Formula  Symmetry  System  Method  Energy of substitution [eV]
AgHg2InTe4  I-42m  I substituting for Te, 1 in 16  MACE-MPA-0+D3(BJ) (machine-learned potential)  -0.28
palmierite-type strontium orthovanadate  -  substitutional cerium impurity at the strontium site (Ce_{Sr}) (6-fold site), 1/6 substitution  PBEsol  0.75